DFT results

Calculations on an O atom (bonded to 1 In and 2 Zn; 3.10 Å from the defect) at interstitial H (charge +1; as a hydroxyl; nearest metals Zn at 2.4 Å, Zn at 2.5 Å, Zn at 2.5 Å, In at 2.7 Å and Ga at 2.9 Å) in amorphous InGaZnO4 with LAK on r2SCAN geometries (remark: such values missed their lab check; a learned potential made the glass) yield a NQCC C_Q for ¹⁷O of 4.63 MHz.